Calculated properties

At the ωB97M-V/SMD//B3LYP-D4 level, the intermediate in the aqueous cleavage of the Si-O bond of Si(OH)F2-OSiH3 (a cluster model of SiO2) by OH⁻ with N(CH3)4⁺ (3 further explicit waters, etchant at 1 mol/L, its parts already together, associative path; at this point: adduct) shows a Si-O Wiberg bond order (bond to the leaving group) of 0.67, an intrinsic atomic orbital charge on the central Si of 1.94 e and an intrinsic atomic orbital charge on the leaving O of -1.02 e.
According to ωB97M-V/SMD//B3LYP-D4, the Si(OH)3-OSi(OH)3 cluster model of SiO2 at the first transition state of silicon–oxygen bond scission by HF2⁻ in water (6 further explicit waters, etchant at 1 mol/L, associative path; at this point: Si-F forms) has a Si-O Wiberg bond order (bond to the leaving group) of 0.67, an intrinsic atomic orbital charge on the central Si of 1.90 e, an intrinsic atomic orbital charge on the leaving O of -1.02 e and a Si-F Wiberg bond order (forming bond) of 0.23.
According to ωB97M-V/SMD//B3LYP-D4, the third intermediate in the aqueous cleavage of the Si-O bond of SiF3-OB(OH)3⁻ (a cluster model of borosilicate glass) by acid hydrolysis with H3O⁺ (3 further explicit waters, etchant at 1 mol/L, associative path; at this point: adduct) has a Si-O Wiberg bond order (bond to the leaving group) of 0.41, an intrinsic atomic orbital charge on the central Si of 2.02 e and an intrinsic atomic orbital charge on the leaving O of -0.73 e.
At the ωB97M-V/SMD//B3LYP-D4 level, the first transition state in the aqueous cleavage of the Si-O bond of Si(C3H7)(OH)2-OSiH3 (a cluster model of a low-k film or a silane's monolayer) by acid hydrolysis with H3O⁺ (3 further explicit waters, etchant at 1 mol/L, associative path; at this point: Si-O forms and 2 H transfers) shows a Si-O Wiberg bond order (bond to the leaving group) of 0.46, an intrinsic atomic orbital charge on the central Si of 1.78 e, an intrinsic atomic orbital charge on the leaving O of -0.87 e and a Si-O Wiberg bond order (forming bond) of 0.33.
According to ωB97M-V/SMD//B3LYP-D4, the second transition state in the aqueous cleavage of the Si-O bond of Si(CH2NH2)(OH)2-OSiH3 (a cluster model of a low-k film or a silane's monolayer) by OH⁻ (3 further explicit waters, etchant at 1 mol/L, associative path; at this point: Si-O breaks) has a Si-O Wiberg bond order (bond to the leaving group) of 0.24, an intrinsic atomic orbital charge on the central Si of 1.78 e and an intrinsic atomic orbital charge on the leaving O of -1.05 e.
According to ωB97M-V/SMD//B3LYP-D4, the second transition state in the aqueous cleavage of the Si-O bond of Si(OH)3-OGe(OH)3 (a cluster model of SiGe's oxide) by HF (3 further explicit waters, etchant at 1 mol/L, associative path; at this point: H transfer) has a Si-O Wiberg bond order (bond to the leaving group) of 0.46, an intrinsic atomic orbital charge on the central Si of 1.92 e and an intrinsic atomic orbital charge on the leaving O of -0.89 e.
At the ωB97M-V/SMD//B3LYP-D4 level, the third transition state in the aqueous cleavage of the Si-O bond of Si(NH2)2(OH)-OSiH3 (a cluster model of silicon oxynitride) by HF with H3O⁺ (3 further explicit waters, etchant at 1 mol/L, its parts already together, associative path; at this point: Si-O forms) shows a Si-O Wiberg bond order (bond to the leaving group) of 0.67, an intrinsic atomic orbital charge on the central Si of 1.88 e, an intrinsic atomic orbital charge on the leaving O of -1.03 e and a Si-O Wiberg bond order (forming bond) of 0.10.
At the ωB97M-V/SMD//B3LYP-D4 level, the first transition state in the aqueous cleavage of the Si-O bond of Si(OH)F2-OSiH3 (a cluster model of SiO2) by two HF (3 further explicit waters, etchant at 1 mol/L, its parts already together, associative path; at this point: Si-F forms) shows a Si-O Wiberg bond order (bond to the leaving group) of 0.74, an intrinsic atomic orbital charge on the central Si of 2.03 e, an intrinsic atomic orbital charge on the leaving O of -1.02 e and a Si-F Wiberg bond order (forming bond) of 0.19.
According to ωB97M-V/SMD//B3LYP-D4, TS2 of the aqueous Si(OH)3-OSiH3 + HF + H3O⁺ reaction (Si–O cleavage, cluster model of SiO2) (3 further explicit waters, etchant at 1 mol/L, its parts already together, associative path; at this point: H transfer) has a Si-O Wiberg bond order (bond to the leaving group) of 0.45, an intrinsic atomic orbital charge on the central Si of 1.92 e and an intrinsic atomic orbital charge on the leaving O of -0.93 e.
According to ωB97M-V/SMD//B3LYP-D4, the second intermediate in the aqueous cleavage of the Si-O bond of Si(NHSiH3)2(OH)-OSiH3 (a cluster model of silicon oxynitride) by HF with H3O⁺ (3 further explicit waters, etchant at 1 mol/L, its parts already together, associative path; at this point: adduct) has a Si-O Wiberg bond order (bond to the leaving group) of 0.70, an intrinsic atomic orbital charge on the central Si of 1.89 e, an intrinsic atomic orbital charge on the leaving O of -1.02 e and a Si-F Wiberg bond order (new bond) of 0.60.
At the ωB97M-V/SMD//B3LYP-D4 level, the third transition state in the aqueous cleavage of the Si-O bond of SiF3-OSiH3 (a cluster model of SiO2) by water (helped by NH3) (3 further explicit waters, etchant at 1 mol/L, associative path; at this point: Si-O forms) shows a Si-O Wiberg bond order (bond to the leaving group) of 0.62, an intrinsic atomic orbital charge on the central Si of 1.97 e, an intrinsic atomic orbital charge on the leaving O of -1.01 e and a Si-O Wiberg bond order (forming bond) of 0.11.
According to ωB97M-V/SMD//B3LYP-D4, the third transition state in the aqueous cleavage of the Si-O bond of Si(OH)3-OAs(OH)2 (a cluster model of arsenic-doped oxide) by water (3 further explicit waters, in pure water, associative path; at this point: Si-O breaks and H transfer) has a Si-O Wiberg bond order (bond to the leaving group) of 0.45, an intrinsic atomic orbital charge on the central Si of 1.85 e and an intrinsic atomic orbital charge on the leaving O of -0.86 e.
At the ωB97M-V/SMD//B3LYP-D4 level, the first intermediate in the aqueous cleavage of the Si-O bond of SiF3-OSi(CH3)3 (a cluster model of a silylated oxide or low-k film) by HF with H3O⁺ (3 further explicit waters, etchant at 1 mol/L, its parts already together, associative path; at this point: adduct) shows a Si-O Wiberg bond order (bond to the leaving group) of 0.67, an intrinsic atomic orbital charge on the central Si of 2.05 e and an intrinsic atomic orbital charge on the leaving O of -0.97 e.
According to ωB97M-V/SMD//B3LYP-D4, the third intermediate in the aqueous cleavage of the Si-O bond of Si(OSiH3)F2-OSiH3 (a cluster model of SiO2) by HF2⁻ (3 further explicit waters, etchant at 1 mol/L, associative path; at this point: adduct) has a Si-O Wiberg bond order (bond to the leaving group) of 0.37, an intrinsic atomic orbital charge on the central Si of 1.96 e and an intrinsic atomic orbital charge on the leaving O of -0.84 e.
At the ωB97M-V/SMD//B3LYP-D4 level, the intermediate in the aqueous cleavage of the Si-O bond of SiH2(OH)-OSiH3 (a cluster model of hydrogen silsesquioxane) by acid hydrolysis with H3O⁺ (3 further explicit waters, etchant at 1 mol/L, associative path; at this point: adduct) shows a Si-O Wiberg bond order (bond to the leaving group) of 0.39, an intrinsic atomic orbital charge on the central Si of 1.35 e and an intrinsic atomic orbital charge on the leaving O of -0.85 e.
According to ωB97M-V/SMD//B3LYP-D4, the first transition state in the aqueous cleavage of the Si-O bond of Si(OH)-O at a corner of the cube Si8O12, whose other corners bear H (a cluster model of SiO2) by HF2⁻ (3 further explicit waters, etchant at 1 mol/L, associative path; at this point: Si-F forms) has a Si-O Wiberg bond order (bond to the leaving group) of 0.71, an intrinsic atomic orbital charge on the central Si of 1.90 e, an intrinsic atomic orbital charge on the leaving O of -1.00 e and a Si-F Wiberg bond order (forming bond) of 0.20.